We ran HSE06 on a (112̄0)-oriented film of Au1 Ba2 Cu1 (about 9 Å thick) (remark: doubtful: this k-mesh is coarse for a metal) and found that its work function is 2.54 eV.

When the (010) facet of Hg1 I4 Sn1 Tl2 in #12 (11.6 Å film) is calculated with r2SCAN+D3(BJ)-ATM, the CBM depth below vacuum is 3.58 eV.

When the (001) facet of Fe1 Rh1 S4 in #14 (11.0 Å film) is calculated with r2SCAN, the highest spin magnetic moment among all atomic sites is 1.018 μB.

Experimentally, Ir3 Si1 (I4/mcm) has a formation enthalpy of -36.7 kcal/mol (298 K). We ran SevenNet-l3i5 (machine-learned potential) on Ir3 Si1 in #140 and found that its E_f is -0.35 eV per atom.

We ran HSE06 on the (112̄0) facet of In6 Ni3 Pd1 in #156 (8.8 Å film) and found that its theoretical Eg is 0.00 eV.

We ran r2SCAN+SOC on a Bi_{Mg} center in Cu1 Mg1 S4 Sn1 in #74 (1 in 4) and found that its average DOS within approximately ±0.4 eV of the Fermi level is 0.511 states/eV per atom.

When Ca3 In1 O1 in #221 is calculated with PBEsol, the E_f is -1.47 eV per atom.

When ordered Hf₀.₂₅Zr₀.₇₅O₂ in #89 is calculated with HSE06, the theoretical Eg is 5.54 eV.

When a neutral Vac_{H} center (site 2 of 2) in Cs1 F4 H4 Mn1 O2 in #15 (24-atom cell) is calculated with PBEsol, the net spin magnetic moment per cell is 7 μB and the highest spin magnetic moment among all atomic sites is 3.627 μB.

We ran r2SCAN on the (010) facet of F7 Sr1 Ta1 in #11 (3.6 Å film) and found that its surface energy γ is 0.38 J m-2.

We ran PBEsol on a neutral C interstitial in Ag12Zn3Al in P4/mmm (32-atom cell, from the pure elements) and found that its ΔEf is 3.35 eV.

When the (110) facet of Ca1 Ga2 Mg1 in #225 (12.2 Å film) is calculated with LDA (remark: doubtful: it includes the strain energy of another functional's geometry), the surface energy γ is 0.84 J m-2.

When the (100) facet of In3 Mg2 Pd2 in #12 (13.7 Å film) is calculated with HSE06, the theoretical Eg is 0.00 eV.

When the (110) surface of NiAuSn3 in P21/c (9.2 Å film) is calculated with LDA (remark: doubtful: it includes the strain energy of another functional's geometry), the surface energy γ is 0.80 J m-2.

We ran LDA on Al2 As3 Ga3 P2 in #5 (remark: doubtful: it includes the strain energy of another functional's geometry) and found that its E_f is -0.42 eV per atom.

We ran PBEsol on a neutral Oᵢ center in Bi2 F1 In1 O4 in #12 (24-atom cell, from the pure elements) and found that its ΔEf is 1.80 eV.